Simulation summary

* saddle point of the gas-phase In(CH3)3 + (CH3)2NNH2 → In(CH3N(CH3)NH)(CH3)2 + CH4 protolysis step, along the singlet reaction coordinate: ωB97X-D3(BJ) forming H–C bond length 1.42 Å, Mayer bond index for the forming H-C bond 0.51
* H-terminated Si(110) (one H per top Si atom) with 9.6 H per nm² replaced by I, in-plane supercell area: 1.25 nm2: RPBE//r2SCAN+rVV10 (remark: a rebuilt layer, which a real surface needn't reach; r2SCAN+rVV10 missed its lab check on level shifts) ΔE_vac vs. the unmodified surface (referenced to the potential deep in the slab) 0.49 eV
* In-Ga-O in the amorphous phase (In:Ga at. ratio 1:5), O atom (bonded to 1 In and 3 Ga; to 1 In and 2 Ga without the defect; 3.98 Å from the defect) at interstitial H (charge -1; as a hydroxyl; nearest metals Ga at 2.6 Å, In at 2.7 Å, Ga at 2.8 Å, Ga at 2.9 Å and Ga at 3.2 Å): DFT (r2SCAN) (remark: not checked against measurements; a learned potential made the glass; metals trap two of the electrons, and in HSE06 such forms are almost never as stable as charge +1; includes a lasting rearrangement of the glass; without the cell's charged background, about 0.2 eV higher per unit of positive charge; with the core hole its sign may differ) initial-state O 1s core-level shift (CLS) from the mean O binding energy in the defect-free film 0.12 eV, ΔE_B(O 1s, initial state) with respect to the same site in the defect-free cell 0.17 eV
* ordered In0.25Al0.75P (space group P-43m), Si-on-P substitution, alloy with an ordered atomic arrangement: r2SCAN with HSE06 band edges (remark: this method missed its lab check on levels) zero-phonon line for electron capture in charge state 0 1.63 eV, structural relaxation energy after a defect of charge 0 captures an electron 0.25 eV, mean phonon energy E_ph for capture of an electron by the 0 charge state 37 meV, lower bound to the Huang-Rhys S factor for electron capture at a centre in charge state 0 6.9, classical energy barrier to non-radiative electron capture by the defect in charge state 0 1.87 eV, luminescence band width at 300 K for capture of an electron by the defect with charge 0 0.29 eV